First-principles data

Calculations on the (001) surface of orthorhombic Ca₃InGa [Cmcm] (t_film = 5.3 Å) with HSEsol yield a density of states within about 0.2 eV of the Fermi level of 0.472 states/eV per atom.
Calculations on trigonal BeZn₂Te₃ [P3m1] with HSE06 yield a lattice constant a of 4.223 Å, a lattice constant c of 10.39 Å, a density of 5.409 g/cm³, a mean distance to the nearest neighbour of 2.547 Å and a shortest distance between two atoms of 2.434 Å.
With MACE-MPA-0 (machine-learned potential), we obtain for a Mn-for-Cu substitution (Mn_Cu) in tetragonal CuInSiTe₄ [I-4] (substitution level 1/5) a substitution energy of 0.2 eV.
With HSE06, we obtain for the (311) surface of L12 MnNi₃ (t_film = 5.3 Å) a density of states within about 0.2 eV of the Fermi level of 0.276 states/eV per atom, a spin polarisation near the Fermi level of -22.03 % and a largest spin moment on one atom of 4.202 μB.
Calculations on tetragonal Y₂Ir₃PtSi₄ [P-4m2] with HSE06 yield a density of states within about 0.4 eV of the Fermi level of 0.327 states/eV per atom.
Calculations on NiAl [P-3m1] with TASK (remark: doubtful: a missing or small moment may come from starting with too little spin, or none) yield a density of states within about 0.4 eV of the Fermi level of 0.986 states/eV per atom.
Calculations on a sheet of WMoS2Se2 [P2/m] (2 layers) with HISS+SOC yield an electron affinity of 3.5 eV.
Calculations on a sheet of Nb2CSSe [P3m1] (1 layer) with HSE06+D3(BJ) yield a computed band gap of 0.0 eV.
Calculations on an I-for-Se substitution (I_Se) (site 3 of 3) in enargite-type Cu₃PSe₄ (substitution level 1/16) with LDA (remark: doubtful: it includes the strain energy of another functional's geometry) yield a substitution energy of 0.4 eV.
With PBEsol, we obtain for S substituting for P in CaRhP [P213] (1 in 8) a substitution energy of -0.2 eV.
Calculations on a neutral vacancy on the Ta sublattice (V_Ta) in rhombohedral TaBSe [R-3m] (24 atoms per supercell, pure elements as reference) with PET-MAD-S 1.6 (machine-learned potential) (remark: doubtful: it includes the strain energy of another functional's geometry) yield a formation energy of 4.2 eV.
Calculations on tetragonal Zr₂CoPt₃Si₄ [P-4m2] with HSE06 (remark: doubtful) yield a largest spin moment on one atom of 1.417 μB.